First-principles data

## CoGaAl2 (Cmcm), -2% biaxial strain in the (010) plane
DFT-PBEsol results
density of states within about 0.2 eV of the Fermi level: 0.346 states/eV per atom
energy relative to the unstrained cell: 6.767 meV/atom
mean in-plane stress, positive in tension: -4.106 GPa

## MgBe3Se4 (P-43m, no. 215), -1.5% (001) biaxial strain
DFT-PBEsol results
hole mass (harmonic mean over directions): 0.440 m_e
energy relative to the unstrained cell: 2.911 meV/atom
mean in-plane stress, positive in tension: -1.615 GPa